Task: estimate the PET-MAD-S 1.6 (machine-learned potential) result for Ga2AlN2P (No. 156).
Answer: bulk elastic modulus 144 GPa

Q: What does PBEsol+U give for ordered SrHf0.5Ti0.5O3 (No. 38) (starting from the Amm2 structure) (remark: doubtful)?
A: The harmonic average of the effective mass of holes over crystal directions is 1.354 m₀.